With r²SCAN+rVV10, we obtain for wurtzite Al0.67Sc0.33N with Si on 2.08% of the cation sites and C on 2.08% of the anion sites (no applied stress, one SQS realization with cell contents Al31Sc16SiCN47) a mean bond length of C of 1.966 Å.
Calculations on an O atom (bonded to 2 In and 2 Ga; 3.34 Å from the defect) at an O vacancy with one H 3.6 Å away (charge -1; as H on metal; the missing O was bonded to 3 In and 1 Ga; the metals nearest to the vacant site are Zn at 1.5 Å, Ga at 1.6 Å, In at 2.5 Å, Zn at 2.8 Å and Zn at 3.5 Å) in amorphous In-Ga-Zn oxide (In:Ga:Zn = 3:1:2) with DFT (r2SCAN) (remark: not checked against measurements; a learned potential made the glass; it may ionize in a larger cell; metals trap two of the electrons, and in HSE06 such forms are almost never as stable as charge +1; without the cell's charged background, about 0.2 eV higher per unit of positive charge; with the core hole its sign may differ) yield an initial-state O 1s binding-energy shift (relative to its element's mean in the defect-free film) of -0.13 eV and an initial-state O 1s binding-energy shift (relative to the same atom without the defect) of -0.23 eV.
With harmonic transition-state theory on rev-vdW-DF2, we obtain for the reaction Ru(C2H5)Cp(CO)2* → Ru(CH3CH)Cp(CO)2* + H* on Ru(10-11) (remark: this method missed its lab check on barriers; an adsorbate's ring lies on the surface, and has nearly left its metal; the barrier may be far too high, as the path may not begin at the reactant's lowest pose) a log10 of the backward rate constant in s⁻¹ (300 °C, per site at unit coverages) of -3.5.
With hybrid DFT (HSE06), we obtain for C on O's site with added H near the interface of amorphous Al2O3 on amorphous InGaZnO4 (1.2 Å into the amorphous InGaZnO4 from interface 1) (remark: one site in one model; one charge is only metastable; the glass itself may hold the carrier; its depth differs with its charge; this method missed its lab check) a transition level above valence band of amorphous InGaZnO4 (0/-1) of 2.72 eV.